Computed values

r2SCAN gives a Zn atom (bonded to 4 O; 3.15 Å from the defect) at interstitial H (charge -1; as H on metal; nearest metals In at 1.8 Å, Zn at 2.6 Å, In at 3.1 Å, Zn at 3.1 Å and Zn at 3.1 Å) in amorphous oxide of In and Zn in the atomic ratio 1:1 (remark: not checked against measurements; a learned potential made the glass; usually not the lowest form at this charge; without the cell's charged background, about 0.2 eV higher per unit of positive charge; with the core hole its sign may differ) an initial-state Zn 1s binding energy relative to the average for zinc in the defect-free film of -0.16 eV and a Zn 1s binding energy shift without final-state effects, relative to the same atom in the absence of the defect of 0.07 eV.
r2SCAN gives a Zn atom (bonded to 5 O; 2.65 Å from the defect) at interstitial H (charge +1; as a hydroxyl; nearest metals Zn at 2.4 Å, Zn at 2.4 Å, Zn at 2.5 Å, Zn at 2.7 Å and In at 2.7 Å) in a-In–Ga–Zn–O with cation ratio In:Ga:Zn = 1:1:4 (remark: not checked against measurements; a learned potential made the glass; without the cell's charged background, about 0.2 eV higher per unit of positive charge; with the core hole its sign may differ) an initial-state Zn 1s binding energy relative to the average for zinc in the defect-free film of -0.35 eV and a Zn 1s binding energy shift without final-state effects, relative to the same atom in the absence of the defect of -0.12 eV.